| Crystal | System | Method | Remark | Log10 of the rate constant in cm³ molecule⁻¹ s⁻¹ (100 °C, high-pressure limit) | Log10 of the rate constant in cm³ molecule⁻¹ s⁻¹ (200 °C, high-pressure limit) | Log10 of the rate constant in cm³ molecule⁻¹ s⁻¹ (300 °C, high-pressure limit) | Log10 of the rate constant in cm³ molecule⁻¹ s⁻¹ (400 °C, high-pressure limit) |
|---|---|---|---|---|---|---|---|
| gas-phase reaction MoH2Cp2 + Si(OH)(OSiH3)3 → MoH(OSi(OSiH3)3)Cp2 + H2 | second reactant: a molecular model of a lone silanol; surface modeled: silica | transition-state theory with Eckart tunneling on PW6B95-D3(BJ)//ωB97X-D3(BJ) | not checked against measurements | -35.9 | -31.8 | -29.0 | -27.1 |